First-principles data

self-trapped holes (a peroxide at charge +2) in amorphous In-Ga-Zn oxide (In:Ga:Zn = 3:1:1), on atoms within a few Å of an O site at the top of the valence band, originally bonded to Ga at 1.83 Å, Zn at 2.03 Å, In at 2.10 Å by HISS (remark: a learned potential made the glass; not checked against measurements, and a related check on crystals missed; a single hole may be bound too weakly; one site in one model) => charge-state transition level (2+/1+) under the CBM 1.80 eV, charge-state transition level (1+/0) under the CBM 2.14 eV, charge-state transition level (2+/1+) referenced to the VBM 1.32 eV, charge-state transition level (1+/0) referenced to the VBM 0.97 eV
one N atom replacing one O atom in a-InGaZnO4 cooled at a rate of 270 K ps⁻¹, at an O site originally bonded to Zn at 1.87 Å, Zn at 1.98 Å, In at 2.08 Å, In at 2.22 Å by HISS (remark: a learned potential made the glass; not checked against measurements, and a related check on crystals missed; a single hole may be bound too weakly; one site in one model) => charge-state transition level (0/1-) under the CBM 1.34 eV, charge-state transition level (0/1-) referenced to the VBM 1.85 eV
substitutional N at the O site in amorphous Ga2O3, at an O site originally bonded to Ga at 1.86 Å, Ga at 1.89 Å, Ga at 1.96 Å by r2SCAN (remark: a learned potential made the glass; not checked against measurements, and a related check on crystals missed; a single hole may be bound too weakly; one site in one model) => charge-state transition level (1+/0) under the CBM 1.95 eV, charge-state transition level (0/1-) under the CBM 1.22 eV, charge-state transition level (1+/0) referenced to the VBM 0.46 eV, charge-state transition level (0/1-) referenced to the VBM 1.19 eV
an interstitial O2 molecule in amorphous In-Ga-Zn oxide (In:Ga:Zn = 1:3:2), at a site beside a void where it rests at charge 0 as a triplet O2 molecule, with O bonded to no metal, and O bonded to no metal by DD-PBE0 (remark: a learned potential made the glass; not checked against measurements, and a related check on crystals missed; one site in one model) => charge-state transition level (0/2-) under the CBM 1.46 eV, charge-state transition level (0/1-) under the CBM 1.55 eV, charge-state transition level (1-/2-) under the CBM 1.38 eV